DFT results

crystal & system & theory & Al-As distance (bond to the leaving group) [Å] & magnitude of the imaginary frequency [cm-1] \\
\hline
third saddle point on the path for oxidation of the Al-As bond of the Al(OH)$_2$(H$_2$O)-AsH$_2$ cluster (AlAs model) by H$_2$O$_2$ in water & 3 further explicit waters, etchant at 1 mol/L, multistep oxidation; at this point: As-O forms, Al-As breaks, O-O breaks and H transfer & B3LYP-D4/C-PCM & 2.610 & 476 \\
transition state of the first step in aqueous-phase Al-As cleavage of the AlAs model compound Al(OH)$_2$(H$_2$O)-AsH$_2$ by H2O & 3 further explicit waters, in pure water, hydrolysis; at this point: Al-As breaks & B3LYP-D4/C-PCM & 3.323 & 126 \\
the first transition state in the aqueous cleavage of the Al-As bond of AlCl2(H2O)-AsH2 (a cluster model of AlAs) by HBr & 3 further explicit waters, etchant at 1 mol/L, its parts already together, direct path with no adduct; at this point: H transfer & B3LYP-D4/C-PCM & 2.451 & 1062 \\